Calculated properties

Crystal & Case & Method & Remark & O 1s core-level shift (CLS) from the mean O binding energy in the pristine film [eV] \\
\hline
a-InGaZnO (In:Ga:Zn = 1:3:2) & O atom (neighbours Ga at 1.83 Å (which has 4 O), Ga at 1.87 Å (4 O), In at 2.30 Å (6 O)), defect-free, melt-quenched sample 3 & r2SCAN ΔSCF & not checked against measurements; a learned potential made the glass & 0.08 \\